Computed values

Formula  Symmetry  System  Theory  Remark  Result
Si–O bond-breaking reaction Si(OH)<sub>3</sub>-OGe(OH)<sub>3</sub> + F⁻ in water (SiGe oxide cluster model)  -  3 further explicit waters, etchant at 1 mol/L, associative path  ωB97M-V/C-PCM//B3LYP-D4  this method missed its lab check  effective activation Gibbs energy at 25 °C (maximum rise above the lowest preceding minimum, reactants included) 48.5 kJ/mol; base-10 logarithm of the per-bond Eyring rate in s⁻¹ at 25 °C and an etchant concentration of 1 mol L⁻¹ 4.3
Ni-Al compound NiAl  No. 221  Ga diffusing by the vacancy mechanism, on Al's site, paired with a vacancy of Al, rich limits set by the pure elements or spontaneous vacancies, ignoring other compounds  optB86b-vdW on r2SCAN geometries  the same calculation in r2SCAN missed its lab check; an upper bound; diffusion in real samples may be far faster  E<sub>a</sub> for diffusion, equilibrium c<sub>v</sub>, Ni-rich 2.53 eV; E<sub>a</sub> for diffusion, equilibrium c<sub>v</sub>, Al-rich 3.59 eV
midpoint of the 1/6[11-2](111) slip path in a random fcc Ag<sub>0.917</sub>Sn<sub>0.083</sub> alloy  -  without segregation  r2SCAN  rough  normal expansion of the fault 0.07 Å
Ni  No. 225  in shear on (001) along [100], other stresses relaxed  PBEsol  -  net magnetisation per cell of 1 atoms at 0% shear deformation 0.62 μ_B; net magnetisation per cell of 1 atoms at 1.4% shear deformation 0.62 μ_B; net magnetisation per cell of 1 atoms at 3.5% shear deformation 0.62 μ_B; net magnetisation per cell of 1 atoms at 7% shear deformation 0.62 μ_B; net magnetisation per cell of 1 atoms at 10.5% shear deformation 0.62 μ_B; net magnetisation per cell of 1 atoms at 12.2% shear deformation 0.62 μ_B